Simulation summary

At the HSE06+D3(BJ) level, Mo1 S2 Se1 Te1 V1 [Pm] shows a magnetic moment per atom of 0.2 μ_B/atom.
At the BEEF-vdW level, a Cd dopant on an Al site in Al1 Ir3 V2 [P4/mmm] (1 in 4) (remark: doubtful) shows a substitutional energy of 2.9 eV.